Cl at the (20-21)[1-210] symmetric tilt grain boundary in hcp Ru, substituting for Ru, 1.39 solute atoms per nm² by PBEsol + Landauer transport (remark: the same calculation in r2SCAN missed its lab check on pure metals' clean boundaries; may not be converged) -> ΔRA relative to the clean boundary 0.072 fΩ m², specific resistance (resistance × area) 0.544 fΩ m², electron reflection coefficient R (mean) 44.8 %, areal Landauer conductance 0.8243 ×10¹⁵ S/m²
In-Ga-Zn oxide (amorphous, 2:1:3 metal atomic ratio), In atom (with a share of the trapped electrons; neighbours O at 2.23, 2.31 and 2.32 Å; nearest metal Zn at 3.07 Å; 4.09 Å from the defect) at interstitial H (charge -1; as a hydroxyl; nearest metals Zn at 2.3 Å, In at 2.5 Å, Zn at 2.6 Å, In at 2.8 Å and In at 2.8 Å) by r2SCAN (remark: not checked against measurements; a learned potential made the glass; it may ionize in a larger cell; metals trap two of the electrons, and in HSE06 such forms are almost never as stable as charge +1; without the cell's charged background, about 0.2 eV higher per unit of positive charge; with the core hole its sign may differ) -> initial-state indium 1s core-electron binding energy minus its mean value in the film without defects 0.51 eV, defect-induced initial-state shift in the In 1s binding energy of the same atom 0.06 eV
a-Ta2O5 surface, OH coverage 4.7 nm⁻², reaction O-H* + O-AlMe2* → (O)2AlMe* + CH4 (later ligand exchange; following O-H* + AlMe3 → O-AlMe2* + CH4; the grafted Al is bonded to one O and one OH of the surface), 1.27 nm² cell by r2SCAN+rVV10 (remark: one patch of a glass that a learned potential made) -> ZPE contribution to the activation energy -0.09 eV, zero-point energy correction to the reaction energy to the separated products -0.02 eV
clean AlN(11-20) surface, reaction Ga(C2H5)3(g) → Ga(C2H5)2* + C2H5* (dissociative adsorption; Ga(C2H5)2 goes to the N atom and C2H5 to the Al atom) at two bonded surface atoms (bare Al and bare N), 1.07 nm² cell by transition-state theory on HSE06-D3(BJ)//r2SCAN+rVV10 (remark: r2SCAN+rVV10 missed its lab check on barriers; a lower path may exist) -> lg(k/s⁻¹) for passage over the barrier from the adsorbed state at 1100 °C 11.2, lg(k/s⁻¹) for passage over the barrier from the adsorbed state at 1350 °C 11.5, lg(k/s⁻¹) for passage over the barrier from the adsorbed state at 1600 °C 11.7
In-Ga-Zn oxide (amorphous, 1:3:2 metal atomic ratio), Ga atom (bonded to 4 O; 3.70 Å from the defect) at an O vacancy (charge +2; the missing O was bonded to 1 In, 1 Ga and 2 Zn; nearest metals Ga at 1.9 Å, Zn at 2.3 Å, Zn at 2.3 Å, In at 2.8 Å and Zn at 3.4 Å) by HSE06 on r2SCAN geometries (remark: such values missed their lab check; a learned potential made the glass) -> nuclear quadrupole coupling constant C_Q of ⁷¹Ga 24.3 MHz
breakdown of CH3N(CH3)NH already adsorbed on Hf/N-terminated HfN(100) into N(CH3)2* and NH* by rev-vdW-DF2 (remark: this method missed its lab check) -> energy barrier for the surface reaction from the adsorbed initial state 0.79 eV
gallium nitride (GaN), fluorine–sulfur complex (FN–SN), net spin 1 μB at charge +2 and 0 μB at charge +1 by r2SCAN (remark: one charge is never the lowest (negative U); the pair isn't bound at some charges) -> ΔQ in the one-dimensional configuration coordinate diagram (+2/+1) 3.56 amu^½ Å, largest single-atom relaxation between charge states +2 and +1 0.47 Å
C_O with added H near the a-HfO2/a-InGaZnO4 interface, 3.7 Å into the amorphous InGaZnO4 from interface 2 by HSE06 (remark: one site in one model; includes a wider rearrangement of the stack; an unsure charge correction; not checked against measurements) -> H binding energy at fixed charge state q = +4 (free-atom reference, positive = bound) -0.64 eV
beta-Ga2O3 (C2/m), aluminum–lithium complex (AlGa–LiGa), charge -1, spin 1/2, on the Ga site with 4 O at a mean 1.84 Å and the Ga site with 6 O at a mean 2.00 Å, about C1 symmetry, nucleus: Ga with 6 O at 1.92 to 2.09 Å, 2.01 Å from the atom with the most spin by r2SCAN on HSE06 geometries (remark: the isotropic part lacks core polarization; in a test radical the isotropic part was over 25% off the all-electron value) -> ⁶⁹Ga isotropic hyperfine coupling -68.7 MHz, anisotropic part (A∥ − a_iso)/2 of the ⁶⁹Ga hyperfine interaction -1.12 MHz
initial complex formed between Ru(NH2)Cl3 and NH3 in the gas phase before protolytic cleavage to Ru(NH2)2Cl2 and HCl, singlet by ωB97X-D3(BJ) -> separation of the hydrogen and chlorine atoms between which the reaction forms a bond 2.63 Å, Mayer bond index of the H-Cl bond that the reaction creates 0.03
monoclinic HfO2 (P21/c) alloyed with Sn at 6.25% of the metal sites, clamped to the polar phase's (001) plane at -2% biaxial strain, in its own lowest orientation, one quasi-random Hf30Sn2O64 cell by HSE06 on r2SCAN+rVV10 geometries (remark: not checked against measurements) -> ΔE_HOMO relative to the polar Pca2_1 film, aligned at the anions -0.07 eV, CBM position referenced to the CBM of the polar Pca21 film, using anion alignment -0.23 eV
the reaction Co(acac)* → Co* + acac* on Co/Si-terminated CoSi2(110), acac: acetylacetonate by r2SCAN+rVV10//rev-vdW-DF2 (remark: this method puts whole depositions too far uphill) -> reaction energy for separately adsorbed reactants and products -0.77 eV
ScCl(NiPr2) + Cl⁺ + 2e⁻ channel in the electron ionization of gas-phase ScCl2(NiPr2) by PBE0-D3(BJ)//ωB97X-D3(BJ) (remark: not checked against measurements) -> 0 K thermochemical threshold energy 18.29 eV
α-cristobalite SiO2(101) with a surface NH2 density of 4.9 nm⁻², O atom (bonded to N of the surface) of reacted O3 (split into H2NO (with NH2 from the slab, with no bond to the surface) and O2 (on Si)), coverage 0.61 per nm² by PBEsol ΔSCF on r2SCAN+rVV10 geometries (remark: its lab check passed, but had no case like this; one of several forms of this termination; the surface is metastable, as it has a lower form; other products may be lower; less sure, as electrons probably drifted into a level that the hole pulls down) -> binding energy E_b of the oxygen 1s level with respect to the vacuum level of the surface without adsorbates (calibrated to one measured line) 537.71 eV, O 1s binding energy shift relative to the substrate peak 1.36 eV
monoclinic indium gallium zinc oxide (InGaZnO4) (P2/m), aluminum–lithium complex (AlZn–LiZn), Ga and Zn ordered in rows, charge +1, spin 1/2, about C1 symmetry, nucleus: O with 1 Ga at 1.92 Å, 1 Li at 2.01 Å and 1 Zn at 2.04 Å, with the most spin by DD-PBE0 on HSE06 geometries -> isotropic hyperfine interaction with the oxygen-17 nucleus -49.0 MHz, ¹⁷O anisotropic HFCC A_aniso (A∥ = A_iso + 2A_aniso) -126 MHz, ¹⁷O nuclear quadrupole coupling e²Qq/h -13.7 MHz, net unpaired spin inside the atomic Voronoi polyhedron 0.835 electrons
H-precovered InN(0001), reaction site excepted, reaction SiH2Cl2(g) + NH2* → NH(SiH2Cl)* + HCl(g) (exchange with a surface group; the two bonds swap partners) at a surface In atom, H on three top atoms in four, a neighbouring In bears H, 1.30 nm² cell by transition-state theory on ωB97M-V//r2SCAN+rVV10 (remark: not checked against measurements; a higher saddle may lie on the way; the products lie above the transition state; the saddle may be that of another motion; the surface rearranged as it relaxed) -> log₁₀ of the rate of crossing the barrier from the gas, per free site, in s⁻¹, at p = 1 Torr and T = 400 °C 4.1, log₁₀ of the rate of crossing the barrier from the gas, per free site, in s⁻¹, at p = 1 Torr and T = 550 °C 3.9, log₁₀ of the rate of crossing the barrier from the gas, per free site, in s⁻¹, at p = 1 Torr and T = 700 °C 3.8, log₁₀ of the first-order rate constant for crossing the barrier from an intermediate, in s⁻¹, at 400 °C -1.0, log₁₀ of the first-order rate constant for crossing the barrier from an intermediate, in s⁻¹, at 550 °C 1.7, log₁₀ of the first-order rate constant for crossing the barrier from an intermediate, in s⁻¹, at 700 °C 3.6
cyclo[C(CCH)CCHCHCH] adsorbed on Rh (211) pre-dosed with 15.0 O per nm², 1.07 nm² cell by rev-vdW-DF2 (remark: the surface itself rearranges; the search may have missed a lower arrangement of the layer) -> q_ads (Bader) 0.12 e, ΔΦ (after minus before adsorption) -1.11 eV, ω_max of the adsorbate (harmonic) 3362 1/cm
c-BN, carbon replacing nitrogen (CN), charge +1, C3v symmetry, atom: the defect's C, with 3 B as neighbours by HSE06 at r2SCAN's lattice (remark: the structure may be metastable in r2SCAN) -> highest single-atom vibrational wavenumber with all other atoms frozen 968 1/cm
amorphous indium-gallium oxide (1:1 In:Ga), Ga atom (neighbours O at 1.81, 1.83, 1.85 and 1.87 Å; nearest metal Ga at 2.95 Å; 2.35 Å from the defect) at interstitial H (charge +1; as a hydroxyl; nearest metals Ga at 2.3 Å, Ga at 2.4 Å, Ga at 2.7 Å, Ga at 2.8 Å and In at 2.9 Å) by HSE06 on r2SCAN geometries (remark: such values missed their lab check; a learned potential made the glass) -> nuclear quadrupole coupling constant C_Q of ⁷¹Ga -17.0 MHz, quadrupolar asymmetry 0.52
near-interface V_O, amorphous Al2O3 on 1L WSe2, 1.7 Å into the amorphous Al2O3 from interface 1, at a site bonded to 3 Al, Fermi level at the VBM of monolayer WSe2, against O2 molecules by HSE06+D3(BJ) (remark: one site in one model; not converged with the cell's size; a lower structure may be missing; not checked against measurements) -> ΔE_f, charge state +2 5.13 eV
bixbyite In2O3 (Ia-3), hafnium–zinc complex (HfIn–ZnIn), charge +1, spin 1/2, on the In site with 6 O at a mean 2.19 Å and the In site with 6 O at a mean 2.19 Å, about C1 symmetry, nucleus: Hf with 6 O at 2.04 to 2.20 Å, part of the defect, 5.07 Å from the atom with the most spin by PBEsol on HSE06 geometries (remark: a lower, rearranged state exists) -> net unpaired spin inside the atomic Voronoi polyhedron -0.001 electrons
aluminum arsenide (AlAs), vacancy–hydrogen complex (V_Al–H_i), in its lowest form at each charge by r2SCAN (remark: not checked against measurements) -> (-2/-1) level relative to the valence band maximum 0.86 eV, rate of change with pressure of E_T − E_V for the (-1/-2) level -7 meV/GPa, pressure derivative of the (-1/-2) level depth below the conduction-band minimum -13 meV/GPa
initially bare TiN(100), after adsorbing 5.6 S per nm², removal of one surface atom as Ti(g), 0.71 nm² cell by rev-vdW-DF2//r2SCAN+rVV10 (remark: not checked against measurements; a rebuilt layer, which a real surface needn't reach; an upper bound) -> energy of removal at the most favourable site found, using surface ligands where any are needed 9.38 eV
polar o-phase (Pca21) Hf0.5Zr0.5O2 (001) film with 6 layers of metal ions and vacuum on both sides, polar axis c, Hf and Zr in alternate planes, 1×2 cell, with 2 × (OH⁻ added on the positive face and H⁺ added on the negative face), doped with 2 Ga for Hf and 1 O vacancy per 53 Å² cell, dopants in the outermost cation layer at the polarization's negative face by r2SCAN+rVV10 (remark: not checked against measurements; includes a lasting rearrangement of the host) -> average ECN of Ga 4.5, mean Ga bond distance 1.944 Å, average Bader charge on the gallium atoms 1.92 e, shortest interatomic distance d(Ga–Ga) 3.72 Å, separation of the closest Ga–V_O pair 2.52 Å, mean change in the vectors of bonds distant from the dopant sites 0.01 Å